Simulation summary

r2SCAN+rVV10 gives the (010) monoclinic Ga8Te7Se5 surface (Pm, #6) (remark: perhaps lowered by a distortion) a specific surface energy of 0.54 J m-2.

r2SCAN+rVV10 predicts that the (312) tetragonal barium bismuth telluride Ba4Bi2Te surface (I-42d, #122) has a specific surface energy of 0.64 J m-2.

r2SCAN+rVV10 gives the (112) tetragonal zinc antimonide ZnSb2 surface (I-42d, #122) a specific surface energy of 0.49 J m-2.

r2SCAN gives the (41-50) rhombohedral Ni4Co3Si13As surface (R3, #146) (ISPIN = 1) a specific surface energy of 1.49 J m-2.

r2SCAN gives the (111) orthorhombic yttrium nickel carbide YNiC2 surface (Amm2, #38) (ISPIN = 1) a specific surface energy of 1.50 J m-2.

r2SCAN predicts that the (100) surface of MnFeCo2 (Fm-3m) has a specific surface energy of 2.60 J m-2.

r2SCAN predicts that a (001)-oriented surface of tetragonal Cu6Be6Zn intermetallic (I4/mmm, #139) has a specific surface energy of 1.57 J m-2.

r2SCAN+rVV10 predicts that the (111) monoclinic BeB2CN4 surface (Cm, #8) (remark: may be polar) has a specific surface energy of 2.59 J m-2.

r2SCAN+rVV10 gives the (310) monoclinic In3AsSe3 surface (Cm, #8) a specific surface energy of 0.58 J m-2.

r2SCAN gives the (102) tetragonal magnesium iron aluminum nitride MgFe2AlN4 surface (I-4, #82) a specific surface energy of 1.67 J m-2.

r2SCAN predicts that the (100) gamma-copper monoiodide surface has a specific surface energy of 0.14 J m-2.

r2SCAN gives a (010)-oriented surface of orthorhombic WRe8Ir intermetallic (Amm2, #38) a specific surface energy of 3.16 J m-2.